amorphous Al2O3 slab with a surface OH density of 7.2 nm⁻² after a single ligand exchange between Mo(NMe2)4 and O-H* giving O-Mo(NMe2)3* and Me2NH, H2 adsorbed, supercell area of 1.11 nm² by r²SCAN+rVV10 (remark: its electronic state is in doubt; one patch of a glass that a learned potential made; the precursor's own reaction is doubtful; the slab has a lower form) => change in the cell's dipole moment on adsorption (positive if its positive end points outward) 0.06 e Å, zero-point correction to the adsorption energy, ΔE_ZPE 0.09 eV, ΔS_ads (harmonic, 250 °C, 1 bar) -92 J/(mol K)